Formula  Space group  System  Method  Remark  d$_{min}$(In-P) at the core [angstrom]  Upper limit of the indium–phosphorus bond lengths at the core [angstrom]
cubic InP  F-43m, cubic  non-dissociated screw dislocation, Burgers vector 1/2⟨110⟩, line along ⟨110⟩, core structure: shuffle set, in the middle of a six-membered ring, dipole array with cores 20 Å apart  DFT-r2SCAN  not checked against measurements  2.50  2.76